DFT results

## TmAsS (Pnma, No. 62)
DFT-r2SCAN results
nearest neighbours (As–As): 2.53 Å
nearest neighbours (Tm–S): 2.76 Å